{"compound": "AlIn2P2Sb", "space_group": "P3m1", "system": "on the lattice of In2GaP2Sb", "method": "MS-B86bl", "electronic density of states near the Fermi level (within about 0.2 eV) [states/eV per atom]": 0.030}
{"compound": "AlCu2BS4", "space_group": "I-4", "method": "DFT (r2SCAN)", "lattice constant a [Å]": 5.122, "cell parameter along the c axis [Å]": 9.851, "theoretical density [g/cm³]": 3.767, "mean nearest-neighbor separation [Å]": 2.073}
{"compound": "B2 CuPd", "space_group": "Pm-3m", "system": "-1.5% biaxial strain in the (111) plane, other dimensions held", "method": "DFT-PBEsol", "electronic density of states near the Fermi level (within about 0.2 eV) [states/eV per atom]": 0.952, "mean carrier speed at the Fermi energy [10⁵ m/s]": 3.209, "elastic strain energy [meV atom⁻¹]": 8.446, "mean in-plane normal stress in the tension-positive convention [GPa]": -7.241}
{"compound": "Zn2AuAgZr2", "space_group": "P-6m2", "system": "at 7.5 GPa", "method": "DFT (r2SCAN)", "(V − V_0)/V_0 [%]": -5.362}